HfTiSi2O8 in Immm, neutral Si-on-Ti antisite, 48-atom cell; LC-ωPBE; computed widest gap near the Fermi level: 8.726 eV; computed gap between filled and empty levels: 8.726 eV
Cl2 Nb1 Se2 in P1̄, triclinic, Mo_{Nb} center, substitution level 1/6; DFT-LDA; computed widest gap near the Fermi level: 0.603 eV; computed gap between filled and empty levels: 0.603 eV